Computed values

| compound | system | method | remark | molecular adsorption energy (negative if bound) [eV] |
|---|---|---|---|---|
| bare a-HfO2 | HfCl4 adsorbed on a full inhibitor layer of aniline (bound by aniline → C6H6N* + H*; 1.7 per nm²), 1.19 nm² of surface per supercell | r²SCAN+rVV10 | not checked against measurements; one patch of a glass that a learned potential made | -2.36 |